When Hf₀.₅Zr₀.₅O₂ (polar orthorhombic, Pca2_1) with Al on 6.25% of cation sites and O-site vacancies of which 1.56% of O sites are compensating and 1.56% uncompensated (stress-free, Hf₁₅Zr₁₅Al₂O₆₂ SQS supercell, one configuration) is calculated with LDA (remark: not checked against measurements), the K_VRH is 220 GPa and the isotropic aggregate shear modulus, (GV + GR)/2 is 99 GPa.